Calculated properties

RPBE predicts that the clean RuAl(110) surface with an adsorbed Ag_4 cluster (lowest total energy among the structures sampled, no cluster-surface reaction) (remark: the same calculation in r2SCAN+rVV10 missed its lab check) has a −E_form per atom of the adsorbed cluster, relative to isolated adatoms (positive = stable) of 0.11 eV, an energy cost of splitting off one atom as an isolated adatom of 0.20 eV, a ΔE per atom relative to bulk metal of -0.09 eV, an E_bind per atom, free-atom reference (positive = stable) of 2.11 eV and an E_frag (2 + 2 atoms, fragments adsorbed) of 0.10 eV.
rev-vdW-DF2 predicts that titanium cluster (n = 2) on a monolayer MoTe2 support (lowest total energy among the structures sampled, no cluster-surface reaction) (remark: the same calculation in r2SCAN+rVV10 missed its lab check; its magnetic state differs between methods) has a −E_form per atom of the adsorbed cluster, relative to isolated adatoms (positive = stable) of 0.52 eV, an energy cost of splitting off one atom as an isolated adatom of 1.03 eV, a ΔE per atom relative to bulk metal of 2.85 eV and an E_bind per atom, free-atom reference (positive = stable) of 2.54 eV.
rev-vdW-DF2 predicts that a 5-atom Zn cluster on α-cristobalite SiO2(101) with 2.4 OSiMe3 and 2.4 OH per nm² (lowest form found, unreacted with the surface) (remark: the same calculation in r2SCAN+rVV10 missed its lab check; an atom lies within the surface; includes the cost of raising sunken adatoms to the surface) has a −E_form per atom of the adsorbed cluster, relative to isolated adatoms (positive = stable) of 0.09 eV and an energy cost of splitting off one atom as an isolated adatom of 0.16 eV.
r2SCAN+rVV10 predicts that Fe_3 on clean β-Si3N4(0001) (lowest total energy among the structures sampled, no cluster-surface reaction) (remark: this method missed its lab check; the surface is metastable, as it has a lower form) has a −E_form per atom of the adsorbed cluster, relative to isolated adatoms (positive = stable) of -0.14 eV, an energy cost of splitting off one atom as an isolated adatom of 0.14 eV, a ΔE per atom relative to bulk metal of 0.20 eV and an E_bind per atom, free-atom reference (positive = stable) of 4.69 eV.